Computed values

Task: estimate the SevenNet-l3i5 (machine-learned potential) result for X1-Lu₂SiO₅.
Answer: formation energy from the elements -3.40 eV/atom